Ta substituting for Ti in Ti2MoGe6 [C222] (1 in 8) was studied in vdW-DF3-opt2 (remark: doubtful: it includes the strain energy of another functional's geometry), where its ΔE<sub>sub</sub> equals 0.69 eV. Within PET-OMat-S (machine-learned potential), substitutional Co on the Si site (Co<sub>Si</sub>) (site 2 of 7) in triclinic ordered Ge<sub>3.5</sub>Si<sub>3.5</sub>C [P1] (1 in 14) is found to have a ΔE<sub>sub</sub> of 0.83 eV. Within PBEsol, a substitutional Ga impurity at the Zn site in kesterite-type CZGS (1 in every 4 substituted) is found to have a ΔE<sub>sub</sub> of 0.97 eV. N substituting for O (3-fold site) in PdAgO3 [Cmmm] (1 in 18) was studied in MACE-MPA-0 (machine-learned potential), where its ΔE<sub>sub</sub> equals 3.04 eV. Substitutional Co on the Ni site (Co<sub>Ni</sub>) in tetragonal Mn2 Ni1 Rh9 [P4/mmm] (1 in 4) was studied in PBEsol (remark: doubtful), where its ΔE<sub>sub</sub> equals -0.06 eV. Substitutional Ru on the As site (Ru<sub>As</sub>) in tetragonal As1 In1 S4 [I-4] (1 in 5) was studied in r2SCAN, where its ΔE<sub>sub</sub> equals 0.57 eV. Within SevenNet-l3i5 (machine-learned potential), substitutional Ti on the Y site (Ti<sub>Y</sub>) in orthorhombic Al4 Fe1 Y1 [Pmma] (1 in 4) is found to have a ΔE<sub>sub</sub> of 1.19 eV. Te substituting for Se in 1T-SnSe2 [P-3m1] (1 in 18) was studied in rev-vdW-DF2, where its ΔE<sub>sub</sub> equals 0.47 eV. Substitutional Se on the O site (Se<sub>O</sub>) (site 1 of 2) in monoclinic Cr1 F2 O2 [P2<sub>1</sub>/c] (1 in 16) was studied in HSE06 (remark: doubtful: it includes the strain energy of another functional's geometry), where its ΔE<sub>sub</sub> equals 2.20 eV. Within LDA, Se substituting for N in rock-salt YN [Fm-3m] (1 in 27) (remark: doubtful: it includes the strain energy of another functional's geometry) is found to have a ΔE<sub>sub</sub> of 1.57 eV. Within PET-OMat-S (machine-learned potential), Hf substituting for Fe in FeAl [Pm-3m] (1 in 16) is found to have a ΔE<sub>sub</sub> of 1.10 eV. Within PET-MAD-S 1.6 (machine-learned potential), substitutional Al on the Pt site (Al<sub>Pt</sub>) in cubic Ba1 Ge12 Pt4 [Im-3] (1 in 8) is found to have a ΔE<sub>sub</sub> of 1.70 eV. Within SevenNet-l3i5 (machine-learned potential), substitutional Si on the Sb site (Si<sub>Sb</sub>) (site 3 of 4) in tetragonal Ga2 In5 Sb7 [I-4m2] (1 in 14) is found to have a ΔE<sub>sub</sub> of 0.68 eV. Bi substituting for Sn in CoB2SnO6 [R-3] (1 in 4) was studied in PBEsol, where its ΔE<sub>sub</sub> equals 1.50 eV. Substitutional Ga on the Sn site (Ga<sub>Sn</sub>) (site 2 of 2) in monoclinic Mg1 Se5 Sn4 [C2/m] (1 in 12) was studied in PET-OMat-S (machine-learned potential), where its ΔE<sub>sub</sub> equals 0.16 eV. Pd substituting for Sn in chalcopyrite CdSnP2 [I-42d] (1 in 8) was studied in HSE06, where its ΔE<sub>sub</sub> equals 1.96 eV. Within PBEsol, Te substituting for P in KZnP [P63/mmc] (1 in 8) is found to have a ΔE<sub>sub</sub> of 0.60 eV. Si substituting for As in AsP3 [R3m] (1 in 16) was studied in LDA (remark: doubtful: it includes the strain energy of another functional's geometry), where its ΔE<sub>sub</sub> equals -0.23 eV. Bi substituting for Sb in Hf2Sb [I4/mmm] (1 in 16) was studied in MACE-MPA-0 (machine-learned potential), where its ΔE<sub>sub</sub> equals 0.79 eV. Within PBEsol, substitutional In on the Co site (In<sub>Co</sub>) (site 1 of 2) in monoclinic Cl2 Co3 O10 Se4 [C2/m] (1 in 6) is found to have a ΔE<sub>sub</sub> of -1.50 eV. Substitutional Pb on the Tl site (Pb<sub>Tl</sub>) in rhombohedral Br6 Tl2 Zr1 [R-3] (1 in 8) was studied in optB86b-vdW (remark: doubtful: it includes the strain energy of another functional's geometry), where its ΔE<sub>sub</sub> equals 1.19 eV. Within HSE06, substitutional I on the Te site (I<sub>Te</sub>) (4-fold site) in monoclinic Pd3 Te4 [C2/m] (1 in 16) (remark: doubtful: it includes the strain energy of another functional's geometry) is found to have a ΔE<sub>sub</sub> of 0.43 eV. Substitutional Y on the Ba site (Y<sub>Ba</sub>) (9-fold site) in tetragonal Ba3 Hf2 O7 [I4/mmm] (1 in 6) was studied in PBEsol (remark: doubtful), where its ΔE<sub>sub</sub> equals 0.96 eV. Within r2SCAN, substitutional Nb on the Ta site (Nb<sub>Ta</sub>) in tetragonal Mo6 Ta1 V1 [P4/mmm] (1 in 4) is found to have a ΔE<sub>sub</sub> of 0.13 eV.